Relaxed structures from a DFT study of Ti on In's site in InP (F-43m)

They can include metastable forms and reference structures, such as a clean host or a free molecule. Learned potentials proposed many of the starting structures, and made any amorphous part.

A periodic cell (In107P108Ti, net moment 1 μB), relaxed in HSE06:
216
Lattice="0 0 17.7201 0 17.7203 0 -17.7203 0 0" pbc="T T T"
In -11.816 0 0
In -5.905 0 0
In -14.778 2.949 0.001
In -8.86 2.953 0
In -11.816 5.904 -0.001
In -5.904 5.904 0.001
In 0 5.908 0
In -14.766 8.86 0
In -8.86 8.86 0
In -2.954 8.86 0
In -11.816 11.816 0.001
In -5.904 11.816 -0.001
In 0 11.812 0
In -8.86 14.768 0
In -2.943 14.772 0.002
Ti -17.717 17.717 0.003
P -16.3 1.45 1.42
P -1.421 16.272 1.421
P -10.338 1.476 1.476
P -4.425 1.476 1.474
P -13.296 4.427 1.474
P -7.382 4.428 1.477
P -1.478 4.435 1.478
P -16.244 7.385 1.477
P -10.337 7.381 1.476
P -4.431 7.385 1.477
P -13.289 10.336 1.477
P -7.383 10.34 1.476
P -1.477 10.336 1.477
P -16.243 13.286 1.478
P -10.339 13.293 1.477
P -4.424 13.293 1.474
P -13.296 16.245 1.474
P -7.383 16.244 1.476
In -14.791 0.004 2.93
In 0.002 2.949 2.942
In -11.818 2.952 2.95
In -0.003 14.771 2.943
In -2.93 17.718 2.93
In -8.86 0 2.952
In -5.903 2.951 2.952
In -14.768 5.907 2.952
In -8.86 5.904 2.953
In -2.954 5.908 2.954
In -11.812 8.859 2.954
In -5.908 8.861 2.954
In 0 8.86 2.954
In -14.766 11.812 2.954
In -8.86 11.816 2.953
In -2.953 11.813 2.952
In -11.818 14.77 2.952
In -5.903 14.768 2.95
P -13.306 1.474 4.414
P -7.382 1.476 4.428
P -1.474 1.475 4.425
P -16.246 4.427 4.424
P -10.339 4.427 4.429
P -4.43 4.43 4.43
P -13.29 7.383 4.43
P -7.384 7.382 4.43
P -1.478 7.384 4.431
P -16.243 10.336 4.431
P -10.336 10.338 4.43
P -4.43 10.338 4.43
P -13.291 13.291 4.43
P -7.382 13.294 4.429
P -1.474 13.293 4.425
P -16.247 16.245 4.425
P -10.339 16.245 4.428
P -4.414 16.247 4.414
In -11.823 0.001 5.898
In -5.898 -0.001 5.898
In 0 0 5.905
In -14.77 2.952 5.902
In -8.86 2.951 5.906
In -2.952 2.95 5.903
In -11.814 5.905 5.907
In -5.907 5.905 5.907
In -0.001 5.904 5.904
In -14.767 8.859 5.908
In -8.86 8.86 5.907
In -2.954 8.861 5.908
In -11.814 11.815 5.907
In -5.907 11.816 5.907
In 0.001 11.816 5.904
In -14.768 14.77 5.903
In -8.86 14.769 5.906
In -2.95 14.768 5.903
P -16.244 1.476 7.382
P -10.341 1.474 7.379
P -4.429 1.475 7.382
P -13.292 4.427 7.381
P -7.384 4.428 7.384
P -1.477 4.428 7.382
P -16.244 7.381 7.383
P -10.337 7.383 7.383
P -4.43 7.382 7.384
P -13.29 10.338 7.384
P -7.383 10.338 7.383
P -1.476 10.339 7.383
P -16.243 13.293 7.382
P -10.337 13.292 7.384
P -4.429 13.294 7.381
P -13.292 16.245 7.382
P -7.379 16.246 7.379
P -1.476 16.244 7.382
In -14.768 0 8.86
In -8.86 0 8.86
In -2.952 0 8.86
In -11.814 2.951 8.86
In -5.906 2.951 8.86
In 0 2.953 8.86
In -14.767 5.904 8.86
In -8.86 5.906 8.86
In -2.953 5.904 8.86
In -11.814 8.86 8.86
In -5.907 8.86 8.86
In 0 8.86 8.86
In -14.767 11.816 8.86
In -8.86 11.815 8.86
In -2.953 11.816 8.86
In -11.814 14.769 8.86
In -5.906 14.769 8.86
In 0 14.768 8.86
P -13.292 1.476 10.338
P -7.379 1.473 10.341
P -1.476 1.476 10.338
P -16.244 4.428 10.338
P -10.337 4.428 10.336
P -4.429 4.427 10.339
P -13.29 7.382 10.336
P -7.383 7.383 10.337
P -1.476 7.381 10.337
P -16.244 10.34 10.337
P -10.337 10.338 10.337
P -4.43 10.338 10.336
P -13.292 13.294 10.339
P -7.384 13.292 10.336
P -1.477 13.293 10.339
P -16.244 16.244 10.337
P -10.341 16.246 10.341
P -4.428 16.245 10.338
In -11.823 -0.001 11.822
In -5.897 0.001 11.823
In 0 0 11.815
In -14.768 2.951 11.817
In -8.86 2.951 11.814
In -2.95 2.952 11.818
In -11.813 5.905 11.813
In -5.907 5.905 11.814
In 0.001 5.904 11.816
In -14.767 8.861 11.812
In -8.86 8.86 11.813
In -2.954 8.859 11.812
In -11.814 11.816 11.813
In -5.907 11.815 11.813
In -0.001 11.816 11.816
In -14.77 14.768 11.817
In -8.86 14.769 11.814
In -2.952 14.77 11.817
P -16.247 1.476 13.295
P -10.339 1.475 13.292
P -4.414 1.473 13.306
P -13.291 4.429 13.29
P -7.382 4.427 13.292
P -1.474 4.426 13.297
P -16.243 7.385 13.289
P -10.336 7.382 13.29
P -4.43 7.382 13.29
P -13.29 10.338 13.29
P -7.384 10.338 13.29
P -1.477 10.336 13.289
P -16.246 13.293 13.296
P -10.339 13.294 13.291
P -4.43 13.291 13.29
P -13.306 16.247 13.306
P -7.382 16.245 13.292
P -1.474 16.245 13.295
In -8.86 0 14.768
In -2.929 0.004 14.791
In -0.003 2.947 14.779
In -11.817 2.95 14.768
In -5.902 2.952 14.77
In -14.766 5.908 14.766
In -8.86 5.904 14.767
In -2.952 5.907 14.768
In -11.812 8.861 14.766
In -5.908 8.859 14.767
In 0 8.86 14.766
In -14.768 11.813 14.768
In -8.86 11.816 14.767
In -2.954 11.812 14.766
In -17.718 14.772 14.778
In -11.818 14.768 14.77
In -5.903 14.77 14.768
In -14.791 17.718 14.79
P -13.295 1.475 16.246
P -7.383 1.476 16.244
P -16.243 4.435 16.242
P -10.339 4.428 16.243
P -4.423 4.426 16.246
P -13.289 7.384 16.243
P -7.383 7.381 16.244
P -1.477 7.385 16.243
P -16.244 10.336 16.243
P -10.337 10.339 16.244
P -4.431 10.336 16.243
P -13.296 13.293 16.246
P -7.382 13.293 16.243
P -1.478 13.286 16.242
P -10.338 16.244 16.244
P -4.425 16.245 16.246
P -1.417 1.445 16.303
P -16.299 16.272 16.299
In -2.941 2.947 17.717
In -14.777 14.771 17.717

A periodic cell (In107P108Ti, charge +1), relaxed in HSE06:
216
Lattice="0 0 17.7201 0 17.7203 0 -17.7203 0 0" pbc="T T T"
In -11.815 0.003 0.003
In -0.024 0.008 0.007
In -2.945 2.931 0.009
In -14.775 2.977 0.007
In -8.86 2.953 -0.001
In -17.698 5.898 0.009
In -5.906 5.904 0.003
In -8.859 8.861 0.001
In -2.951 8.859 0.003
In -11.813 11.815 0.001
In -5.907 11.812 0.001
In 0 11.814 -0.001
In -14.77 14.768 0.003
In -8.862 14.767 0.001
P -10.335 1.476 1.476
P -4.436 1.48 1.479
P -13.284 4.427 1.48
P -7.386 4.431 1.476
P -16.247 7.389 1.479
P -10.338 7.383 1.478
P -4.411 7.364 1.479
P -13.291 10.336 1.478
P -7.378 10.331 1.48
P -1.478 10.339 1.476
P -16.243 13.288 1.476
P -10.342 13.296 1.48
P -4.429 13.291 1.478
P -7.383 16.245 1.478
P -1.474 16.238 1.48
P -13.309 16.262 1.479
P -16.327 1.56 1.558
P -1.389 4.342 1.565
In -2.946 0.008 2.93
In -14.775 5.9 2.93
In -14.775 0.008 2.975
In -8.86 -0.002 2.953
Ti -17.717 2.95 2.957
In -11.801 2.953 2.954
In -5.92 2.953 2.953
In -8.86 5.908 2.953
In -2.945 5.898 2.976
In -11.822 8.852 2.952
In -5.898 8.851 2.955
In 0 8.873 2.953
In -14.765 11.814 2.953
In -8.86 11.813 2.953
In -2.955 11.814 2.953
In -11.822 14.775 2.955
In -5.898 14.775 2.952
In 0 14.755 2.954
P -1.395 1.56 4.347
P -16.327 4.349 4.347
P -13.285 1.479 4.427
P -7.386 1.476 4.431
P -10.335 4.431 4.431
P -4.436 4.428 4.427
P -13.309 7.365 4.428
P -7.383 7.382 4.429
P -1.474 7.389 4.427
P -16.243 10.339 4.431
P -10.343 10.331 4.427
P -4.429 10.336 4.429
P -13.291 13.291 4.429
P -7.378 13.296 4.427
P -1.477 13.288 4.431
P -16.246 16.238 4.427
P -10.338 16.245 4.429
P -4.411 16.263 4.428
In -17.699 0.008 5.899
In -5.906 0.003 5.904
In -14.775 2.932 5.899
In -8.86 2.953 5.908
In -2.946 2.977 5.899
In -11.815 5.904 5.904
In -5.912 5.912 5.911
In -0.024 5.9 5.899
In -14.77 8.859 5.904
In -8.861 8.86 5.906
In -2.958 8.865 5.911
In -11.814 11.812 5.906
In -5.907 11.815 5.906
In 0 11.814 5.908
In -14.762 14.763 5.911
In -8.859 14.767 5.906
In -2.95 14.768 5.904
In -11.809 17.716 5.911
P -16.246 1.479 7.389
P -10.338 1.478 7.382
P -4.411 1.479 7.364
P -13.309 4.428 7.365
P -7.383 4.429 7.382
P -1.474 4.427 7.389
P -16.246 7.365 7.364
P -10.34 7.38 7.38
P -4.43 7.384 7.383
P -13.293 10.333 7.38
P -7.384 10.337 7.382
P -1.476 10.336 7.382
P -16.245 13.291 7.382
P -10.337 13.29 7.382
P -4.427 13.294 7.38
P -13.29 16.243 7.384
P -7.38 16.247 7.38
P -1.474 16.262 7.365
In -8.859 0 8.86
In -2.95 0.003 8.859
In -11.822 2.952 8.852
In -5.898 2.955 8.852
In 0 2.953 8.872
In -14.77 5.904 8.859
In -8.862 5.906 8.86
In -2.958 5.911 8.864
In -11.814 8.86 8.859
In -5.909 8.862 8.862
In -0.002 8.852 8.852
In -14.767 11.812 8.86
In -8.86 11.814 8.86
In -2.953 11.815 8.86
In -11.812 14.765 8.862
In -5.906 14.768 8.859
In 0.002 14.775 8.852
In -14.762 17.716 8.864
P -13.291 1.478 10.336
P -7.378 1.479 10.331
P -1.477 1.476 10.339
P -16.243 4.431 10.339
P -10.342 4.427 10.331
P -4.429 4.429 10.336
P -13.293 7.38 10.333
P -7.384 7.382 10.337
P -1.476 7.383 10.336
P -16.246 10.331 10.331
P -10.338 10.336 10.336
P -4.429 10.337 10.337
P -13.292 13.29 10.337
P -7.383 13.291 10.336
P -1.474 13.296 10.331
P -16.245 16.245 10.336
P -10.337 16.245 10.337
P -4.427 16.247 10.333
In -11.814 0 11.814
In -5.907 0.001 11.812
In 0 -0.002 11.813
In -14.765 2.953 11.813
In -8.86 2.953 11.813
In -2.955 2.953 11.813
In -11.813 5.906 11.812
In -5.907 5.906 11.815
In 0 5.908 11.813
In -14.768 8.86 11.812
In -8.86 8.86 11.813
In -2.953 8.861 11.815
In -11.813 11.814 11.813
In -5.907 11.814 11.813
In 0 11.813 11.814
In -14.767 14.767 11.814
In -8.86 14.767 11.813
In -2.953 14.767 11.812
P -16.243 1.476 13.288
P -10.343 1.479 13.296
P -4.429 1.478 13.291
P -13.291 4.429 13.291
P -7.378 4.427 13.296
P -1.478 4.431 13.288
P -16.245 7.382 13.291
P -10.337 7.382 13.29
P -4.427 7.381 13.293
P -13.292 10.337 13.29
P -7.383 10.336 13.291
P -1.474 10.331 13.296
P -16.246 13.296 13.296
P -10.338 13.291 13.291
P -4.429 13.29 13.29
P -13.293 16.247 13.293
P -7.384 16.245 13.29
P -1.476 16.245 13.291
In -14.77 0.003 14.768
In -8.861 0.001 14.767
In -11.822 2.955 14.775
In -5.898 2.952 14.775
In 0 2.953 14.754
In -14.763 5.912 14.762
In -8.859 5.906 14.766
In -2.951 5.904 14.768
In -11.812 8.862 14.765
In -5.906 8.86 14.767
In 0.002 8.851 14.776
In -14.768 11.815 14.767
In -8.86 11.814 14.766
In -2.953 11.812 14.766
In -11.814 14.768 14.767
In -5.909 14.765 14.765
In -0.002 14.775 14.775
In -2.958 17.716 14.762
P -7.383 1.478 16.244
P -1.474 1.48 16.237
P -16.247 4.427 16.237
P -10.338 4.429 16.244
P -13.29 7.384 16.243
P -7.38 7.381 16.246
P -16.245 10.336 16.244
P -10.337 10.337 16.245
P -4.427 10.334 16.246
P -13.293 13.294 16.246
P -7.384 13.29 16.245
P -1.476 13.291 16.244
P -10.34 16.247 16.246
P -4.43 16.244 16.243
P -13.309 1.479 16.262
P -4.411 4.427 16.263
P -1.474 7.364 16.263
P -16.246 16.263 16.262
In -11.809 5.911 17.715
In -14.763 8.865 17.715
In -2.958 14.763 17.715
In -5.912 17.716 17.715

A periodic cell (In107P108Ti, charge +1), relaxed in HSE06:
216
Lattice="0 0 17.7201 0 17.7203 0 -17.7203 0 0" pbc="T T T"
In -11.801 0 0
In -5.92 0 0
In -2.945 2.945 0.022
In -8.861 2.955 0
In -11.822 5.899 -0.002
In -5.898 5.898 0.002
In 0 5.919 0
In -14.765 8.86 0
In -8.86 8.86 0
In -2.955 8.86 0
In -11.822 11.822 0.002
In -5.898 11.822 -0.002
In 0 11.801 0
In -14.774 14.775 0.022
In -8.86 14.766 0
Ti -17.717 17.717 0.003
P -16.327 1.395 1.393
P -1.395 16.327 1.393
P -10.335 1.477 1.477
P -4.436 1.474 1.473
P -13.309 4.411 1.474
P -7.383 4.429 1.475
P -1.474 4.436 1.473
P -16.243 7.386 1.477
P -10.342 7.378 1.474
P -4.429 7.383 1.475
P -13.291 10.338 1.476
P -7.378 10.343 1.474
P -1.477 10.335 1.477
P -16.246 13.285 1.474
P -10.338 13.291 1.476
P -4.411 13.31 1.474
P -13.285 16.246 1.474
P -7.386 16.243 1.477
In -2.946 0.024 2.945
In -0.024 2.946 2.946
In -17.699 14.775 2.946
In -14.775 17.699 2.946
In -8.86 0 2.955
In -11.815 2.95 2.95
In -5.911 2.958 2.958
In -14.77 5.906 2.95
In -8.861 5.907 2.953
In -2.958 5.911 2.957
In -11.814 8.859 2.953
In -5.907 8.861 2.953
In 0 8.86 2.955
In -14.762 11.81 2.958
In -8.859 11.814 2.953
In -2.95 11.815 2.95
In -11.809 14.763 2.958
In -5.906 14.77 2.95
P -13.309 1.474 4.411
P -7.383 1.476 4.429
P -1.474 1.474 4.436
P -16.246 4.411 4.411
P -10.34 4.427 4.427
P -4.43 4.431 4.43
P -13.293 7.38 4.427
P -7.384 7.384 4.428
P -1.476 7.383 4.429
P -16.245 10.338 4.429
P -10.337 10.337 4.429
P -4.427 10.341 4.427
P -13.29 13.29 4.43
P -7.38 13.293 4.427
P -1.474 13.309 4.411
P -16.246 16.247 4.435
P -10.338 16.245 4.429
P -4.411 16.246 4.411
In -11.822 -0.002 5.898
In -5.898 0.002 5.898
In 0 0 5.919
In -14.77 2.95 5.906
In -8.862 2.953 5.907
In -2.958 2.958 5.911
In -11.814 5.906 5.906
In -5.909 5.909 5.908
In -0.002 5.899 5.898
In -14.768 8.859 5.907
In -8.86 8.86 5.907
In -2.953 8.862 5.907
In -11.812 11.812 5.909
In -5.906 11.814 5.906
In 0.002 11.822 5.898
In -14.762 14.763 5.911
In -8.859 14.767 5.907
In -2.95 14.77 5.906
P -16.243 1.477 7.386
P -10.342 1.474 7.378
P -4.429 1.476 7.382
P -13.293 4.427 7.38
P -7.384 4.429 7.384
P -1.476 4.429 7.382
P -16.246 7.378 7.378
P -10.338 7.383 7.383
P -4.429 7.384 7.384
P -13.292 10.337 7.384
P -7.383 10.338 7.383
P -1.474 10.342 7.378
P -16.245 13.292 7.382
P -10.337 13.292 7.384
P -4.427 13.293 7.38
P -13.291 16.245 7.382
P -7.378 16.246 7.378
P -1.477 16.243 7.386
In -14.765 0 8.86
In -8.86 0 8.86
In -2.955 0 8.86
In -11.813 2.953 8.859
In -5.907 2.953 8.861
In 0 2.955 8.86
In -14.768 5.907 8.859
In -8.86 5.907 8.86
In -2.953 5.907 8.861
In -11.813 8.86 8.86
In -5.907 8.86 8.86
In 0 8.86 8.86
In -14.767 11.814 8.861
In -8.86 11.813 8.86
In -2.953 11.814 8.859
In -11.814 14.767 8.861
In -5.907 14.768 8.859
In 0 14.766 8.86
P -13.291 1.476 10.338
P -7.378 1.474 10.342
P -1.478 1.478 10.334
P -16.245 4.429 10.338
P -10.337 4.429 10.336
P -4.427 4.427 10.34
P -13.292 7.384 10.336
P -7.383 7.383 10.337
P -1.474 7.378 10.342
P -16.246 10.343 10.342
P -10.338 10.338 10.337
P -4.429 10.337 10.336
P -13.293 13.293 10.34
P -7.384 13.292 10.336
P -1.476 13.291 10.338
P -16.243 16.243 10.334
P -10.342 16.246 10.342
P -4.429 16.245 10.337
In -11.822 0.002 11.822
In -5.898 -0.001 11.822
In 0 0 11.801
In -14.763 2.958 11.809
In -8.859 2.953 11.813
In -2.951 2.951 11.815
In -11.812 5.909 11.812
In -5.906 5.907 11.814
In 0.001 5.898 11.822
In -14.768 8.861 11.813
In -8.86 8.86 11.813
In -2.953 8.859 11.813
In -11.814 11.814 11.814
In -5.909 11.812 11.812
In -0.002 11.822 11.822
In -14.77 14.77 11.814
In -8.861 14.768 11.813
In -2.958 14.763 11.809
P -16.247 1.474 13.284
P -10.338 1.476 13.291
P -4.411 1.474 13.31
P -13.29 4.431 13.29
P -7.38 4.427 13.293
P -1.474 4.411 13.31
P -16.245 7.383 13.291
P -10.337 7.384 13.292
P -4.427 7.38 13.293
P -13.293 10.34 13.293
P -7.384 10.337 13.292
P -1.476 10.338 13.291
P -16.246 13.309 13.309
P -10.34 13.293 13.293
P -4.43 13.29 13.29
P -13.309 16.246 13.309
P -7.383 16.245 13.291
P -1.474 16.247 13.284
In -14.775 0.023 14.774
In -8.86 0 14.765
In -17.698 2.945 14.775
In -11.809 2.958 14.762
In -5.906 2.951 14.769
In -14.763 5.911 14.762
In -8.859 5.907 14.767
In -2.951 5.906 14.77
In -11.814 8.862 14.767
In -5.907 8.859 14.767
In 0 8.86 14.765
In -14.77 11.815 14.77
In -8.862 11.814 14.767
In -2.958 11.809 14.762
In -11.815 14.77 14.77
In -5.911 14.763 14.762
In -0.024 14.775 14.774
In -2.945 17.698 14.775
P -13.284 1.474 16.246
P -7.386 1.478 16.243
P -16.247 4.436 16.246
P -10.338 4.429 16.244
P -4.411 4.411 16.246
P -13.291 7.383 16.244
P -7.378 7.378 16.247
P -1.478 7.386 16.243
P -16.243 10.335 16.243
P -10.342 10.342 16.247
P -4.429 10.338 16.244
P -13.309 13.309 16.246
P -7.382 13.291 16.244
P -1.474 13.285 16.246
P -10.335 16.243 16.243
P -4.436 16.247 16.246
P -1.389 1.389 16.331
P -16.327 16.327 16.325
In -14.775 2.946 17.697
In -2.947 14.775 17.696
